First-principles data

We ran PBE on Hf2SiGeO8 [P-4m2, tetragonal] and found that its ΔE_mix vs. F-43m HfSiO4 and F-43m HfGeO4 is 2.244 meV per atom. We ran PBE0@PBE on HfZrO4(010) [Pc, monoclinic] (15.9 Å thick film) and found that its calculated energy band gap is 6.41 eV. When the Ga_{Al}[0] defect in GaAlPN [Pmm2, orthorhombic] (32-site supercell, all Δμ = 0 relative to the elemental phases) is calculated with r²SCAN (remark: doubtful: it includes the strain energy of another functional's geometry), the E_form is 1.14 eV. When Mg4SnGeSi2N8 [P1, triclinic] is calculated with LDA, the calculated energy band gap is 2.98 eV. We ran PBE0@PBE on an ultrathin sheet of hexagonal GaS (layer count 3) and found that its VBM depth below vacuum is 6.63 eV. As measured, GaS (P63/mmc) has an ionisation energy of 6.5 eV. When the V_{Ru}[0] defect in RuRh [R-3m, rhombohedral] (supercell of 32 atoms) is calculated with PBEsol, the mean radial displacement of the defect's first coordination shell (positive outward) is -0.018 Å and the maximum host-atom displacement is 0.024 Å. We ran revPBE on LaSO(110) [Cmce, orthorhombic] (8.2 Å thick film) and found that its conduction band minimum below the vacuum level is 1.38 eV. When an ultrathin sheet of V3CrO4Br4 is calculated with PBE, the electron work function is 5.11 eV. We ran PBEsol on RbFe2As2 [I4/mmm, tetragonal] and found that its DOS within ~0.2 eV of EF is 0.829 states/eV per atom, its spin polarization ratio near the Fermi energy is -64.79 % and its max. atomic spin moment ms is 0.831 Bohr magnetons. We ran rev-vdW-DF2 on GeSb2Te4 [R3m] and found that its atomic volume is 32.4 Å^3/atom. When the W_{Nb} defect in TaNbC2 [P-6m2, hexagonal] (1 in every 9 substituted) is calculated with LDA, the DOS within ~0.4 eV of EF is 0.701 states/eV per atom. We ran LDA on Cd2ZnTe3(11-20) [P3m1, trigonal] (9.2 Å thick film) and found that its VBM depth below vacuum is 5.51 eV.